r²SCAN gives CdTe (F-43m) with Cl replacing 3.12% of the Te atoms (4.5×10²⁰ cm⁻³) (periodically repeated neutral dopants, r2SCAN+rVV10 lattice constants of the pristine host, site symmetry -43m) (remark: not checked against measurements) a mean nearest-neighbor distance of Cl of 2.823 Å, a displacement of Cl from the lattice site of 0.00 Å and a mean nearest-neighbor distance of the replaced atom in the undoped host of 2.822 Å.

r²SCAN gives GaAlAs2 (P-4m2) with Cd on 6.25% of the Ga sites (6.8×10²⁰ cm⁻³) (ordered alloy, periodic array of neutral dopants, at the undoped r2SCAN lattice, no spin-orbit coupling) (remark: not checked against measurements) a Fermi level below the valence band edge of 0.178 eV and a Fermi level below the conduction band edge of 1.591 eV.

transition-state theory on r2SCAN+rVV10 gives one Br atom on free-standing monolayer h-BN with a single B vacancy whose 3 rim atoms are replaced by O (remark: not checked against measurements; bonds of the sheet break open; the atom probably desorbs more easily than it passes; rough, by a factor of ten or more; no tunnelling) a log10 of the rate of crossing the barrier through the sheet in s⁻¹ (from where it lands, 25 °C) of -71.6, a log10 of the prefactor for crossing the barrier through the sheet in s⁻¹ (from where it lands, 25 °C) of 10.9, a log10 of the rate of crossing the barrier through the sheet in s⁻¹ (from where it lands, 400 °C) of -25.6 and a log10 of the prefactor for crossing the barrier through the sheet in s⁻¹ (from where it lands, 400 °C) of 10.9.

r2SCAN+rVV10 on rescaled rev-vdW-DF2 geometries gives a substitutional rhodium impurity on a host site 3.9 Å below the stepped (101̄5) face of ruthenium (remark: the same calculation in rev-vdW-DF2 missed its lab check on pure metals) a substitution energy (Rh taken from solid Rh, Ru returned to solid Ru) of -0.02 eV.

r2SCAN with HSE06 band edges predicts that titanium-site gadolinium in tetragonal perovskite BaTiO₃ (remark: the perfect host is probably unstable at 0 K; the carriers may be the host's own; a charge may not be stable; this method missed its lab check) has a highest stable charge of 1 e.

r2SCAN+rVV10 gives the band of the rock of CH2 bonded to C and Si (mixed with the antisymmetric Si-O stretch of O bonded to C and Si; one mode per cell) at the reacting site after the step O-H* + Si(nPr)(OMe)3 → O-Si(nPr)(OMe)2* + MeOH on hydroxylated α-cristobalite SiO₂(101) (single silanols, 4.9 OH/nm²) (simulation cell of 1.6 nm²) (remark: the product may have lower forms; less sure, as it couples to atoms that were held) a share of the named motion in the band of 45 %.

HSE06 gives lanthanum-site bismuth in A-type La₂O₃ (charge +1, spin 1/2, about C3v symmetry, nucleus: Bi with 4 O at 2.13 to 2.14 Å, part of the defect, 2.13 Å from the atom with the most spin) (remark: this charge is never the stable one; the isotropic part lacks core polarization) an isotropic ²⁰⁹Bi hyperfine coupling a of 16694 MHz and an axial ²⁰⁹Bi hyperfine coupling b (A∥ = a + 2b) of 161 MHz.

rev-vdW-DF2 gives a 6-layer stack of BN in Ab Bc Ca Bc Ca Ab stacking (registry given bottom first, anions in caps) (remark: not checked against measurements) a calculated band gap of 4.04 eV.

r2SCAN with HSE06 band edges + a polaron self-interaction correction gives Li on Dy's site in Dy2O3 in Ia-3 (on the 8a site with 6 O neighbours at a mean 2.28 Å) (remark: such peaks were too low in GaN) an emission peak if radiative (electron capture at charge -1) of 2.80 eV.

r2SCAN+rVV10 gives a ferroelectric Pca2_1 HfO₂(001) film sandwiched between Mo(110) electrodes under short-circuit conditions (8 cation planes thick, bcc Mo strained to fit the film, abrupt single-domain model, polarization counted from cubic fluorite, with 1 O removed for each outermost cation at its top interface, polarized away from the top interface, at the interface that the polarization points toward) (remark: not checked against measurements) an areal density of contacts from the film's O to the electrode's Mo of 8.9 per nm², a shortest length of contacts from the film's O to the electrode's Mo of 2.06 Å, a mean length of contacts from the film's O to the electrode's Mo of 2.13 Å, an areal density of contacts from the film's Hf to the electrode's Mo of 28.0 per nm², a shortest length of contacts from the film's Hf to the electrode's Mo of 2.81 Å and a mean length of contacts from the film's Hf to the electrode's Mo of 3.22 Å.

r²SCAN predicts that an O atom (bonded to 2 In and 1 Zn; 3.11 Å from the defect) at an O vacancy with two H 2.1 and 4.1 Å away (charge +2; as one H on metal and a hydroxyl; the missing O was bonded to 1 In and 2 Ga; the metals nearest to the vacant site are Ga at 2.4 Å, In at 2.5 Å, Ga at 2.6 Å, In at 3.2 Å and In at 3.3 Å) in amorphous indium gallium zinc oxide with an atomic ratio of In:Ga:Zn = 3:2:1 (remark: such values missed their lab check; a learned potential made the glass) has a quadrupole coupling C_Q of ¹⁷O of 5.20 MHz and a field-gradient asymmetry η of 0.51.

rev-vdW-DF2 gives the reaction Pt(acac)* + O* → Pt(CH3C(O)CHC(CH2)O)* + OH* on Pt(111) (acac: acetylacetonate) (remark: the barrier may be too low, as DFT didn't follow the whole path) a C-H distance in the transition state (breaking bond) of 1.59 Å, a H-O distance in the transition state (forming bond) of 1.09 Å, a magnitude of the transition state's imaginary frequency (rigid slab) of 155 cm-1, a net Bader charge on the adsorbate in the transition state of -0.37 e and a zero-point correction to the forward barrier of -0.13 eV.

r2SCAN ΔSCF gives an O atom (neighbours Ga at 1.77 Å (which has 5 O), Ga at 1.82 Å (5 O); 2.56 Å from the defect) at interstitial H (charge -1; as H on metal; nearest metals In at 1.8 Å, In at 2.2 Å, In at 2.8 Å, Ga at 3.6 Å and In at 3.6 Å) in amorphous indium gallium zinc oxide with an atomic ratio of In:Ga:Zn = 3:1:1 (remark: not checked against measurements; a learned potential made the glass; the structure isn't a minimum in HSE06; usually not the lowest form at this charge; includes a lasting rearrangement of the glass; without the cell's charged background, about 0.2 eV higher per unit of positive charge) a core-level O 1s binding-energy shift (relative to its element's mean in the defect-free film) of -1.02 eV.

HSE06 gives a Si atom (bonded to 3 C at 1.89 to 1.94 Å and 1 Si at 2.43 Å; 1.5 Å from the defect's centre; 0.7 Å into the 4H-SiC from the interface) at an O vacancy (charge 0; 0.6 Å into the amorphous SiO2 from the interface) in a stack of 4H-SiC(112̄0) with an overlayer of SiO₂ (remark: one small model of the interface) an intrinsic-atomic-orbital (IAO) charge of Si (ground state) of 0.74 e.

RPBE//rev-vdW-DF2 gives SiHCl₃_ads on rhodium (100) (remark: the same calculation in rev-vdW-DF2 missed its lab check; some starts fell apart, so it may be short-lived) an adsorption energy (negative if bound) of 0.59 eV and a formation energy (against HCl(g), SiH4(g) and H2(g)) of -1.55 eV.

LAK with a full core hole on r2SCAN geometries predicts that an O atom (neighbours Zn at 1.94 Å (which has 4 O), In at 2.05 Å (5 O), In at 2.20 Å (6 O), In at 2.27 Å (6 O)) in amorphous indium-zinc oxide (5:1 In:Zn) (melt-quench model no. 7, without defects, 1 eV smearing, energy calibration from the experimental ZnO peak position) (remark: not checked against measurements; a learned potential made the glass) has a peak cross-section of the O K-edge absorption (1st of 3 peaks) of 0.80 Mb, a peak cross-section of the O K-edge absorption (2nd of 3 peaks) of 0.73 Mb and a peak cross-section of the O K-edge absorption (3rd of 3 peaks) of 0.43 Mb.

ωB97X-D3(BJ) gives the gas-phase protolysis RuCp2 + CH3SH → Ru(CH3S)Cp + CpH an activation entropy at 298 K and 1 bar (from separated reactants, singlet path) of -148.0 J/(mol K) and a zero-point contribution to the activation enthalpy (from separated reactants, singlet path) of -6.1 kJ/mol.

r²SCAN predicts that substitutional indium (In_Hf) near the interface in an amorphous HfO₂-on-In₃GaZn₂O₈ stack, both layers amorphous (a-HfO₂ side, 5.6 Å from interface 2, site with 6 O nearest neighbors) (remark: one site in one model; involves a charge at which the stack's own anions bond to each other; the same calculation in HSE06 missed its lab check) has an effective correlation energy U (charge 0) of -0.10 eV.

HSE06 predicts that oxygen-site fluorine adjacent to hafnium-site titanium in HfZrO₄ in Pc, no. 7 (polar orthorhombic phase, Hf and Zr in alternate (001) planes, charge +2, spin 1/2, on the O site with 1 Hf and 2 Zr at a mean 2.11 Å, about C1 symmetry, nucleus: F with 2 Zr at 2.11 to 2.24 Å and 1 Ti at 2.44 Å, part of the defect, 2.75 Å from the atom with the most spin) (remark: in a test radical the isotropic part was over 25% off the all-electron value) has a principal ¹⁹F hyperfine value (smallest in size) of -6.98 MHz, a principal ¹⁹F hyperfine value (middle in size) of -10.7 MHz, a principal ¹⁹F hyperfine value (largest in size) of -11.9 MHz and a core-polarization part of the isotropic ¹⁹F hyperfine coupling of 0.69 MHz.

LAK on r2SCAN geometries predicts that an H atom (neighbours In at 1.74 Å (which has 4 O), In at 1.93 Å (4 O); nearest O at 2.26 and 2.33 Å) at an O vacancy holding one H (charge -1; as H on metal; the missing O was bonded to 3 In; nearest metals In at 1.7 Å, In at 1.8 Å, In at 2.2 Å, Zn at 3.1 Å and In at 3.2 Å) in amorphous InGaZnO4 (remark: such values missed their lab check, which had only other elements; a learned potential made the glass; it may ionize in a larger cell; metals trap two of the electrons, and in HSE06 such forms are almost never as stable as charge +1) has a quadrupole coupling C_Q of ²H of 0.083 MHz and a field-gradient asymmetry η of 0.09.

HSE06 (relaxed in HSE06) gives F occupying the oxygen site in amorphous 1:2:1 In-Ga-Zn oxide (site average) (remark: a learned potential made the glass; not checked against measurements; a lower hop is often missed; one hop doesn't show how mobile it is) a lowest single-hop barrier (charge +1, F moves to another place) of 1.80 eV.

rev-vdW-DF2 gives the reaction AlH3(N(CH3)3)* → AlH3* + N(CH3)3* on Al-terminated Al3Ti(110) precovered with 15.0 F per nm² (A = 1.4 nm²) (remark: this method missed its lab check on clean surfaces' barriers; the surface itself rearranges; counts from the reactant's rearranged layer; may include a further rebuilding of the surface; it binds differently on the clean surface) an energy of the transition state less that on the clean surface, both relative to the gas of 1.48 eV.

rev-vdW-DF2//r2SCAN+rVV10 predicts that CO₂ on the GaN(0001) surface with 3/4 ML NH₂ and 1/4 ML NH₃ on the top Ga atoms (coverage 0.95 per nm², reacted: CH2NO2 (with NH2 from the surface, on Ga)) (remark: not checked against measurements; the slab has an unscreened polarization field; other products may be lower) has a reactive adsorption energy from the gas (negative if exothermic) of -0.63 eV.

HSE06 ΔSCF on r2SCAN+rVV10 geometries predicts that a C atom (bonded to 3 H and Al; C-Al 1.95 Å) of intact adsorbed AlMe2Cl on AlN (101̄0) face with all top aluminum sites singly occupied by NH₂ and all top nitrogen sites singly occupied by hydrogen (at a coverage of 1.08/nm²) (remark: its lab check passed, but had no case like this) has a core-level C 1s binding energy (from the vacuum level of the adsorbate-free surface, calibrated to one measured line) of 287.44 eV.

B3LYP-D4/C-PCM predicts that the first transition state in the aqueous cleavage of the Si-O bond of Si(C6H5)(OH)2-OSiH3 (a cluster model of a low-k film or a silane's monolayer) by HF with H3O⁺ (3 further explicit waters, etchant at 1 mol/L, its parts already together, associative path; at this point: Si-F forms and 2 H transfers) has a Si-O distance (bond to the leaving group) of 1.640 Å, a magnitude of the imaginary frequency of 164 cm-1, a Si-F distance (forming bond) of 2.131 Å and an angle between the forming bond and the bond to the leaving group of 83 degrees.

r²SCAN predicts that an In atom (bonded to 5 O; 3.24 Å from the defect) at an O vacancy holding one H (charge -1; as H on metal; the missing O was bonded to 1 In, 1 Ga and 1 Zn; nearest metals In at 1.8 Å, Zn at 2.1 Å, Ga at 2.3 Å, In at 3.2 Å and In at 3.3 Å) in amorphous indium gallium zinc oxide with an atomic ratio of In:Ga:Zn = 2:3:1 (remark: such values missed their lab check, which had only other elements; a learned potential made the glass; it may ionize in a larger cell; metals trap two of the electrons, and in HSE06 such forms are almost never as stable as charge +1; includes a lasting rearrangement of the glass) has a quadrupole coupling C_Q of ¹¹⁵In of 139 MHz and a field-gradient asymmetry η of 0.88.

LAK on r2SCAN geometries gives an O atom (bonded to 1 In, 1 Ga and 1 Zn; 3.94 Å from the defect) at an O vacancy (charge +2; the missing O was bonded to 2 Ga; nearest metals Ga at 1.6 Å, Ga at 2.7 Å, Zn at 2.8 Å, Ga at 3.1 Å and In at 3.5 Å) in amorphous indium gallium zinc oxide with an atomic ratio of In:Ga:Zn = 1:3:2 (remark: such values missed their lab check; a learned potential made the glass; includes a lasting rearrangement of the glass) a quadrupole coupling C_Q of ¹⁷O of -3.97 MHz.

r2SCAN+rVV10 gives a C atom (bonded to 3 H and C; one of 2 alike) of intact adsorbed ZnEt2 on adsorbate-free (100) surface of Si₀.₅Ge₀.₅ with p(2×2)-ordered tilted dimers (at a coverage of 0.82/nm²) (remark: one random arrangement of the alloy; at best metastable, as a reacted form is lower) a shortest bond length C-H of 1.09 Å, a longest bond length C-H of 1.10 Å, a bond length C-C of 1.53 Å and a height above the adsorbate-free surface's top heavy atom of 2.2 Å.

LAK on r2SCAN geometries predicts that a Ga atom (neighbours O at 1.83, 1.88, 1.89 and 1.89 Å; H at 2.19 Å; nearest metal Ga at 2.82 Å; 2.07 Å from the defect) at an O vacancy holding one H (charge 0; as H on metal; the missing O was bonded to 3 Ga; nearest metals Ga at 1.9 Å, Ga at 2.1 Å, Ga at 2.1 Å, Ga at 3.1 Å and Ga at 3.6 Å) in Ga₂O₃ in the amorphous state (remark: a learned potential made the glass; this form is never the stable one in HSE06) has a net s spin on the atom (in its PAW sphere) of 0.013 electrons, a net p spin on the atom (in its PAW sphere) of 0.008 electrons and a net d spin on the atom (in its PAW sphere) of 0.000 electrons.

r2SCAN+rVV10 predicts that a bilayer of boron phosphide on WSSe (S-W-Se from the bottom) with its upper layer shifted 5/12 of the cell's long diagonal from AbA Ac stacking (sites lettered from the bottom, anions in capitals, strained to a common lattice, AbA Ba is at 1/3) (remark: not checked against measurements) has an energy relative to AbA Ba stacking of 0.48 meV per unit cell, an interlayer spacing between the facing atomic planes of 3.649 Å and an electrostatic potential step (vacuum above minus below) of 772.4 mV.

ωB97M-V/SMD//B3LYP-D4 gives the transition state in the aqueous cleavage of the Si-Si bond of Si(SiH3)3-SiH3 (a cluster model of silicon) by HF2⁻ with NH4⁺ (3 further explicit waters, etchant at 1 mol/L, its parts already together, direct path with no adduct; at this point: Si-F forms, Si-Si breaks and H transfer) a Si-Si Wiberg bond order (bond to the leaving group) of 0.18, an intrinsic atomic orbital charge on the central Si of 0.43 e, an intrinsic atomic orbital charge on the leaving Si of -0.10 e and a Si-F Wiberg bond order (forming bond) of 0.49.

r2SCAN+rVV10 with HSE06 band edges gives interstitial Ru in zinc-blende CdTe in F-43m (in the growth that favours it most, with chemical potentials relative to the elements of 0 eV for Ru) (remark: a lower state may be missing; an unsure finite-size correction; not checked against measurements) a formation energy with Fermi level at valence band top (charge +4) of 2.88 eV.